Calculated properties

Crystal	Symmetry	Case	Functional	Remark	Result
Ge impurity in Al$_{48}$N$_{48}$	-	-	HSE (32% exact exchange)	-	energy over the unstrained binaries 0 meV per cation
BaZn$_2$Cl$_6$	P-31m	-	r2SCAN+rVV10	-	magnetic moment 0.00 μB/atom
RbCu$_2$Br$_3$	Cmcm	-	r2SCAN+rVV10	-	volume 27.1 Å³/atom
ErCuAs2	P4/nmm	-	DFT-r2SCAN	-	formation energy -0.92 eV/atom
Hf$_5$GaGe$_3$	P6$_3$/mcm	-	DFT-r2SCAN	-	formation energy -0.68 eV/atom
PbHg(BO3)2	R-3	-	r2SCAN+rVV10	-	formation energy -1.70 eV/atom
Na2WO4	Fddd	metal: Na	DFT-r2SCAN	-	reduction limit against Na 0.86 V; capacity for Na of the first step of reduction 109 mAh/g; oxidation limit against Na 3.51 V; capacity for Na of the first step of oxidation 91 mAh/g
CuCrS2	R3m	-	DFT-r2SCAN	-	formation energy -0.77 eV/atom
type-B CoSi$_2$/Si interface with 1/3 ML Sb in plane 2 and a doping concentration of 3 × 10²⁰ cm⁻³	-	-	PBEsol interface lineup with HSE06 bulk band edges including spin-orbit coupling	-	electron barrier 0.361 eV
lutetium oxide fluoride	R-3m	-	DFT-HSE06	-	calculated band gap 6.39 eV
pyrite-type cobalt phosphosulphide	-	-	DFT-r2SCAN	-	shear modulus 139 GPa; Young's modulus 324 GPa
dysprosium orthotantalate	P2/c	-	DFT-r2SCAN	4f moments left out	magnetic moment 0.00 μB/atom